{"formula": "atomic oxygen incorporated interstitially just below the (111)-oriented Ir surface", "case": "1.7 O atoms/nm², most stable site up to 2.15 Å deep", "xc": "rev-vdW-DF2", "Δz of O from the topmost clean-surface atoms (positive outward) [Å]": -0.24, "distance between O and the closest Ir atom [Å]": 1.96, "net Bader charge of O [e]": -0.86}
{"formula": "free-standing ZrO2 slab (parent phase: polar orthorhombic Pca21, orientation: (011), cation layers: 8)", "case": "polar axis c, with 1 × (F⁻ added on the positive face and O replaced by F on the negative face) per 38 Å² cell", "xc": "r²SCAN+rVV10", "remark": "not checked against measurements", "interlayer separation Δz between cation planes 1 and 2 (plane 1 at the positive polar surface) [Å]": 1.398, "interlayer separation Δz between cation planes 2 and 3 (plane 1 at the positive polar surface) [Å]": 1.989, "interlayer separation Δz between cation planes 3 and 4 (plane 1 at the positive polar surface) [Å]": 1.734, "interlayer separation Δz between cation planes 4 and 5 (plane 1 at the positive polar surface) [Å]": 1.842, "interlayer separation Δz between cation planes 5 and 6 (plane 1 at the positive polar surface) [Å]": 1.752, "interlayer separation Δz between cation planes 6 and 7 (plane 1 at the positive polar surface) [Å]": 1.881}
{"formula": "P21/c ZrO2 with 18.8% of the cations replaced by Sc, charge-balanced by O vacancies at 4.69% site concentration", "case": "stress-free, one quasi-random Zr26Sc6O61 cell", "xc": "r2SCAN meta-GGA", "remark": "not checked against measurements", "short lattice constant of the pseudocubic cell [Å]": 5.170, "second-longest pseudocubic lattice parameter [Å]": 5.194, "maximum pseudocubic lattice parameter [Å]": 5.308}
{"formula": "single hydrogen atom adsorbed on a suspended SnO monolayer", "xc": "HSE06 hybrid DFT", "remark": "such sites, shapes and spins missed their lab check", "M_tot (spin only, q = +1) [μ_B]": 0.0, "shortest H–O bond length, charge state +1 [Å]": 0.96, "Bader partial charge on the H atom, cell charge +1 [e]": 0.56, "M_tot (spin only, q = 0) [μ_B]": 1, "shortest H–O bond length, charge state 0 [Å]": 0.96, "z(H) − z(outer atomic plane), charge state q = 0 [Å]": 1.57}